- nickel disilicide (space group Fm-3m, cubic), Fe diffusion by exchange with a vacancy, on the Ni sublattice, in a pair with one Ni vacancy: DFT (r2SCAN) (remark: this method missed its lab check) diffusion activation energy at constant vacancy concentration 4.45 eV
- dinickel silicide (space group Pnma, orthorhombic), Ru diffusion by exchange with a vacancy, replacing nickel, paired with a nickel vacancy, b the shortest and c the longest axis: RPBE on r2SCAN geometries (remark: the same calculation in r2SCAN missed its lab check) diffusion activation energy at constant vacancy concentration 1.23 eV
- ZrB2 (space group P6/mmm), Ge migration by the vacancy mechanism, on Zr's site, paired with a vacancy of Zr: optB86b-vdW on r2SCAN geometries (remark: the same calculation in r2SCAN missed its lab check; may not be converged with the cell's size) diffusion activation energy at constant vacancy concentration 3.83 eV
- tantalum(III) nitride (space group P-62m, hexagonal), Li diffusion by exchange with a vacancy, on the Ta sublattice, in a pair with one Ta vacancy: PBEsol on r2SCAN geometries (remark: the same calculation in r2SCAN missed its lab check; may not be converged with the cell's size; a structure wasn't relaxed in its final electronic state) diffusion activation energy at constant vacancy concentration 4.70 eV
- Ru2Al3 (space group I4/mmm, tetragonal), vanadium diffusion by exchange with a vacancy, on the Al sublattice, in a pair with one Al vacancy: RPBE on r2SCAN geometries (remark: the same calculation in r2SCAN missed its lab check) diffusion activation energy at constant vacancy concentration 0.82 eV
- molybdenum monocarbide (space group P-6m2, hexagonal), Pd diffusion by exchange with a vacancy, on the C sublattice, in a pair with one C vacancy: PBEsol on r2SCAN geometries (remark: the same calculation in r2SCAN missed its lab check; an upper bound) diffusion activation energy at constant vacancy concentration 2.09 eV
- gold dialuminide (space group Fm-3m, cubic), Nb diffusion by exchange with a vacancy, on the Al sublattice, in a pair with one Al vacancy: DFT (r2SCAN) (remark: this method missed its lab check) diffusion activation energy at constant vacancy concentration 1.04 eV
- iridium monosilicide (space group Pnma, orthorhombic), Pt diffusion by exchange with a vacancy, replacing iridium, paired with an iridium vacancy, b the shortest and c the longest axis: PBEsol on r2SCAN geometries (remark: the same calculation in r2SCAN missed its lab check; an upper bound) diffusion activation energy at constant vacancy concentration 3.12 eV
- ruthenium monosilicide (space group Pm-3m, cubic), Ga diffusion by exchange with a vacancy, on the Si sublattice, in a pair with one Si vacancy: RPBE on r2SCAN geometries (remark: the same calculation in r2SCAN missed its lab check; may not be converged with the cell's size) diffusion activation energy at constant vacancy concentration 1.75 eV
- Ni2Al3 (space group P-3m1), Re migration by the vacancy mechanism, on Ni's site, paired with a vacancy of Ni: DFT (r2SCAN) (remark: this method missed its lab check) diffusion activation energy at constant vacancy concentration 2.28 eV
- Ti2AlC (space group P63/mmc, hexagonal), Ga diffusion by exchange with a vacancy, on the Al sublattice, in a pair with one Al vacancy: DFT (r2SCAN) (remark: this method missed its lab check) diffusion activation energy at constant vacancy concentration 0.80 eV
- titanium diboride (space group P6/mmm, hexagonal), Pt diffusion by exchange with a vacancy, on the Ti sublattice, in a pair with one Ti vacancy: DFT (r2SCAN) (remark: this method missed its lab check; may not be converged with the cell's size) diffusion activation energy at constant vacancy concentration 4.59 eV
- vanadium(III) nitride (space group P-6m2, hexagonal), Nb diffusion by exchange with a vacancy, substituting for V, as a complex with a vacant V site: optB86b-vdW on r2SCAN geometries (remark: the same calculation in r2SCAN missed its lab check) diffusion activation energy at constant vacancy concentration 2.38 eV
- TiSi2 (space group Fddd), Sb migration by the vacancy mechanism, on Si's site, paired with a vacancy of Si, axes a < b < c: RPBE on r2SCAN geometries (remark: the same calculation in r2SCAN missed its lab check) diffusion activation energy at constant vacancy concentration 0.45 eV
- platinum dialuminide (space group Fm-3m, cubic), Co diffusion by exchange with a vacancy, on the Al sublattice, in a pair with one Al vacancy: optB86b-vdW on r2SCAN geometries (remark: the same calculation in r2SCAN missed its lab check) diffusion activation energy at constant vacancy concentration 1.00 eV
- Ti2AlN (space group P63/mmc, hexagonal), K diffusion by exchange with a vacancy, on the Al sublattice, in a pair with one Al vacancy: optB86b-vdW on r2SCAN geometries (remark: the same calculation in r2SCAN missed its lab check) diffusion activation energy at constant vacancy concentration 0.35 eV